First-principles data

Q: What does r²SCAN+rVV10 with HSE06 band edges give for Pbam Bi2Al4O9(010) on Fd-3m Si(100), fit 2?
A: The VBM of Bi<sub>2</sub>Al<sub>4</sub>O<sub>9</sub> relative to Si is -2.47 eV and the CBM of Bi<sub>2</sub>Al<sub>4</sub>O<sub>9</sub> relative to Si is 0.274 eV.

Task: estimate the DFT (r2SCAN) result for SiO<sub>2</sub>/HfO<sub>2</sub> (amorphous, oxide dipole layer with Ba/V = 50/50) (remark: a learned potential made the glass).
Answer: increase in stack thickness 3.33 angstrom and energy per cation relative to the crystalline oxide -1.25 eV

Task: estimate the r²SCAN+rVV10 result for R-3m Ba3V2O8(01-12) on F-43m CdTe(110).
Answer: work of separation per unit area 0.428 J m-2, shortest interfacial contact distance 2.21 angstrom and interfacial dipole energy -0.890 eV

Task: estimate the r²SCAN+rVV10 result for orthorhombic Cu<sub>3</sub>Sn(001) on rhombohedral CsICl<sub>2</sub>(01-12).
Answer: shortest interfacial contact distance 2.39 angstrom and interfacial dipole energy -0.757 eV

Task: estimate the r²SCAN+rVV10 result for orthorhombic CaH<sub>2</sub>(011) on cubic Si(100).
Answer: shortest interfacial contact distance 1.55 angstrom

Q: What does r²SCAN+rVV10 give for orthorhombic SrSn(001) on monoclinic NdCuS<sub>2</sub>(001) (remark: this method failed a lab check: work of separation)?
A: The work of separation per unit area is 1.05 J m-2.

Q: What does r²SCAN+rVV10 give for hexagonal MoSe<sub>2</sub>(0001) on hexagonal MgTe(10-10)?
A: The work of separation per unit area is 0.218 J m-2, the shortest interfacial contact distance is 3.13 angstrom and the interfacial dipole energy is -0.499 eV.

Q: What does r²SCAN+rVV10 give for Im-3m Ta(110) on R-3 CaSnO3(10-14) (remark: this method failed a lab check: work of separation)?
A: The work of separation per unit area is 3.15 J m-2.

Q: What does r²SCAN+rVV10 with HSE06 band edges give for the orthorhombic AlGaN<sub>2</sub>(100) [wurtzite (11-20)]/cubic KF(100) heterojunction?
A: The VBM of AlGaN<sub>2</sub> relative to KF is 6.24 eV and the CBM of AlGaN<sub>2</sub> relative to KF is 2.23 eV.

Task: estimate the DFT (r2SCAN) result for amorphous SiO2/HfO2 with an oxide layer of 50% Al and 50% Ga (remark: a learned potential made the glass).
Answer: Vth change 0.173 V, increase in stack thickness 2.04 angstrom and energy per cation relative to the crystalline oxide 0.372 eV

Q: What does r²SCAN+rVV10 with HSE06 band edges give for the hexagonal WSe<sub>2</sub>(0001)/orthorhombic MgB<sub>7</sub>(011) heterojunction?
A: The VBM of WSe<sub>2</sub> relative to MgB<sub>7</sub> is 0.0738 eV and the CBM of WSe<sub>2</sub> relative to MgB<sub>7</sub> is -0.664 eV.

Q: What does r²SCAN+rVV10 give for Pm-3m SrHg(111) on P63/mmc Ru(0001), fit 2?
A: The work of separation per unit area is 2.32 J m-2, the shortest interfacial contact distance is 2.71 angstrom and the CPD is -2.11 eV.

Task: estimate the r²SCAN+rVV10 with HSE06 band edges result for the hexagonal Mg(0001)/monoclinic La<sub>2</sub>Si<sub>2</sub>O<sub>7</sub>(011) interface (remark: this method failed a lab check: a barrier's change between two metals on one substrate).
Answer: Schottky barrier height for electrons 3.21 eV and Schottky barrier height for holes 3.73 eV

Task: estimate the r²SCAN+rVV10 result for Pbam Pb3O4(110) on Fm-3m AgBr(111).
Answer: work of separation per unit area 0.501 J m-2, shortest interfacial contact distance 2.20 angstrom and interfacial dipole energy -1.33 eV

Q: What does r²SCAN+rVV10 with HSE06 band edges give for the rhombohedral LaAlO<sub>3</sub>(11-20)/rhombohedral RbTmO<sub>2</sub>(10-14) heterojunction (remark: 4f levels left out)?
A: The VBM of LaAlO<sub>3</sub> relative to RbTmO<sub>2</sub> is -0.585 eV and the CBM of LaAlO<sub>3</sub> relative to RbTmO<sub>2</sub> is -0.458 eV.

Task: estimate the r²SCAN+rVV10 result for P63/mmc Ti2GaC(0001) on Fm-3m TaN(100).
Answer: work of separation per unit area 3.98 J m-2, shortest interfacial contact distance 2.07 angstrom and CPD 1.73 eV

Q: What does r²SCAN+rVV10 give for rhombohedral B(01-12) on tetragonal Sr<sub>4</sub>P<sub>2</sub>O(001)?
A: The work of separation per unit area is 2.07 J m-2, the shortest interfacial contact distance is 2.02 angstrom and the interfacial dipole energy is 1.93 eV.

Task: estimate the r²SCAN+rVV10 with HSE06 band edges result for Pm-3m RbGeI3(110) on F-43m InP(110).
Answer: VBM of RbGeI<sub>3</sub> relative to InP 0.186 eV and CBM of RbGeI<sub>3</sub> relative to InP -0.838 eV

Task: estimate the r²SCAN+rVV10 result for Pnnm FeP2(101) on R-3m NaInSe2(10-14).
Answer: work of separation per unit area 1.07 J m-2, shortest interfacial contact distance 2.55 angstrom and interfacial dipole energy 0.674 eV

Q: What does r²SCAN+rVV10 give for P213 CoSi(110) on P63/mmc BN(0001) (remark: this method failed a lab check: work of separation)?
A: The work of separation per unit area is 0.365 J m-2.

Task: estimate the r²SCAN+rVV10 with HSE06 band edges result for Fm-3m VN(100) on Ia-3 Lu2O3(110) (remark: this method failed a lab check: a barrier's change between two metals on one substrate).
Answer: Schottky barrier height for electrons 2.19 eV and Schottky barrier height for holes 3.53 eV

Task: estimate the r²SCAN+rVV10 with HSE06 band edges result for the monoclinic As<sub>2</sub>Te<sub>3</sub>(001)/cubic GeTe(111) heterojunction.
Answer: VBM of As<sub>2</sub>Te<sub>3</sub> relative to GeTe -0.906 eV and CBM of As<sub>2</sub>Te<sub>3</sub> relative to GeTe -0.523 eV

Q: What does r²SCAN+rVV10 give for Pm-3n Cr3Si(100) on P63/mmc Mg(0001), fit 3?
A: The work of separation per unit area is 2.32 J m-2, the shortest interfacial contact distance is 2.59 angstrom and the CPD is 0.975 eV.

Task: estimate the r²SCAN+rVV10 result for ordered GeTe<sub>0.8</sub>Se<sub>0.2</sub> (I4/mmm).
Answer: magnetization M 0.00 Bohr magnetons per atom

Task: estimate the r²SCAN+rVV10 with HSE06 band edges result for the hexagonal BaAgSb(10-10)/cubic BaSe(100) heterojunction.
Answer: VBM of BaAgSb relative to BaSe 1.99 eV and CBM of BaAgSb relative to BaSe -0.325 eV

Q: What does r²SCAN with HSE06 band edges give for a Ta<sub>3</sub>Ca/Al<sub>2</sub>O<sub>3</sub> gate stack (remark: a learned potential made the glass; doubtful)?
A: The Schottky barrier height for holes is 5.11 eV.

Task: estimate the r²SCAN+rVV10 result for cubic RhSi(100) on monoclinic HfO<sub>2</sub>(11-1).
Answer: shortest interfacial contact distance 1.69 angstrom and interfacial dipole energy 0.644 eV

Task: estimate the r²SCAN+rVV10 result for orthorhombic WP<sub>2</sub>(010) on tetragonal Hf<sub>3</sub>Si<sub>2</sub>(111).
Answer: work of separation per unit area 3.35 J m-2, shortest interfacial contact distance 2.53 angstrom and CPD 1.15 eV

Q: What does r²SCAN+rVV10 give for hexagonal Ni<sub>3</sub>N(0001) on tetragonal NbBO<sub>4</sub>(110) (remark: this method failed a lab check: work of separation)?
A: The work of separation per unit area is 1.85 J m-2.

Task: estimate the r²SCAN+rVV10 result for Pt(111) bonded to baddeleyite-type ZrO<sub>2</sub>(001) (remark: this method failed a lab check: a work of adhesion's change between two substrates).
Answer: interface separation energy 1.41 J m-2, W<sub>ad</sub> (capped at 2γ_metal) 1.41 J m-2 and Young–Dupré contact angle 109 deg

Task: estimate the r²SCAN+rVV10 result for orthorhombic Co<sub>2</sub>Si(101) on orthorhombic Sr<sub>2</sub>Si(001) (remark: this method failed a lab check: work of separation).
Answer: work of separation per unit area 2.42 J m-2

Q: What does r²SCAN+rVV10 give for rhombohedral Sb<sub>2</sub>Te<sub>3</sub>(0001) on cubic ZnS(110)?
A: The work of separation per unit area is 0.269 J m-2, the shortest interfacial contact distance is 3.23 angstrom and the interfacial dipole energy is -0.314 eV.